First-principles data

hydroxylated anatase TiO2(001), with 4.7 terminal OH per nm², surface Ti atom (bonded to 6 O; 1.4 Å below the adsorbate-free surface's top heavy atom) beside intact adsorbed HfCl4, coverage 0.78 per nm²; r2SCAN on r2SCAN+rVV10 geometries (remark: the real surface's full reconstruction is left out); net Bader charge of the titanium atom in the ground state: 2.31 e; final-state Bader charge of Ti, including the core-hole charge: 2.12 e
IrO₂ [P4₂/mnm], Ti interstitial migration; r2SCAN (remark: a structure wasn't relaxed in its final electronic state); Bader charge of Ti in the lowest-energy configuration: 1.95 e; m_Ti, lowest-energy state: 0 μB; ground-state relaxation volume: 12.2 Å^3; shortest Ti–O interatomic distance in the most stable configuration: 1.94 Å; shortest Ti–Ir interatomic distance in the most stable configuration: 2.45 Å
bare (100)-oriented germanium surface with asymmetric dimers in a primitive (2×2) pattern, Ti atom (in C6H18N3Ti; bonded to 3 N, and to Ge of the surface) of the adsorbed product of the step Ti(NMe2)4 → Ti(NMe2)3* + NMe2*, surface coverage 0.78 nm⁻²; r2SCAN on r2SCAN+rVV10 geometries (remark: the product may have lower forms); net Bader charge of the titanium atom in the ground state: 1.82 e
bare C54-TiSi2(001), surface Ti atom (bonded to 8 Si, and to Cl and Al of the adsorbate; 0.1 Å above the adsorbate-free surface's top heavy atom) beside reacted AlMeCl2 (inserted into a surface bond), coverage 0.64 per nm²; r2SCAN on r2SCAN+rVV10 geometries (remark: the thin slab distorts; the surface is metastable, as it has a lower form; other products may be lower); net Bader charge of the titanium atom in the ground state: 1.34 e; final-state Bader charge of Ti, including the core-hole charge: 0.94 e
an extra Ti atom in organosilicate glass (SiCOH) with CH2 as a quarter of its bridges, charge +2, mean over cells' lowest sites; r2SCAN (remark: the glass is a bond-switching model); Bader effective charge of Ti, positive for electron loss: 1.61 e; total magnetic moment: 2 μB
single Ti atom on free-standing 1L 1H-MoS₂ with one S vacancy in the upper face at ε = +4% (biaxial tension), relaxed adsorption configuration, approached from below; r2SCAN+rVV10; Bader effective charge of Ti, positive for electron loss: 1.41 e; Hirshfeld spin moment of Ti: 1.29 μB; total magnetic moment: 4 μB; minimum Ti–S distance: 2.25 Å; minimum Ti–Mo distance: 3.12 Å
titanium interstitial in amorphous Ta₄₀W₃₅Si₂₅, relaxed from the largest voids, site-averaged; r2SCAN (remark: a learned potential made the glass); Bader charge of Ti at the saddle point of the lowest-barrier hop: 0.98 e; volume assigned to titanium by Bader partitioning at the transition state of the lowest-activation-energy hop: 10.5 Å^3; magnetic moment of Ti at the saddle point of the lowest-barrier hop: 0 μB; nearest-neighbour distance of Ti at the saddle point of the lowest-barrier hop: 2.47 Å
AlN(101̄0) with one OH on each surface Al atom and one H on each surface N atom, Ti atom (in C6H18N3Ti; bonded to 3 N, and to O of the surface) of the adsorbed product of the step O-H* + Ti(NMe2)4 → O-Ti(NMe2)3* + HNMe2, surface coverage 1.08 nm⁻²; r2SCAN on r2SCAN+rVV10 geometries (remark: the surface is metastable, as it has a lower form; the product may have lower forms); net Bader charge of the titanium atom in the ground state: 2.09 e; final-state Bader charge of Ti, including the core-hole charge: 1.83 e; core-hole-induced increase in the adsorbate's Bader electron count (overestimates CT): 0.30
amorphous Ta₂O₅ with 4.7 OH groups/nm², Ti atom (in Cl3Ti; bonded to 3 Cl, and to 3 O of the surface) of the adsorbed product of the step O-H* + TiCl4 → O-TiCl3* + HCl, surface coverage 0.79 nm⁻²; r2SCAN on r2SCAN+rVV10 geometries (remark: one small patch, and a learned potential made the glass; the surface is metastable, as it has a lower form; the product may have lower forms; less sure, as electrons probably drifted into a level that the hole pulls down); final-state Bader charge of Ti, including the core-hole charge: 1.91 e; core-hole-induced increase in the adsorbate's Bader electron count (overestimates CT): 0.55